Simulation summary

Crystal, Space group, Method, Remark, Formation energy from the elements [eV per atom]
ZnAl2Se2Te2, C2, PW91, doubtful: it includes the strain energy of another functional's geometry, -0.7
CaZrCo4Si4, C2/m, PW91, doubtful: it includes the strain energy of another functional's geometry, -0.7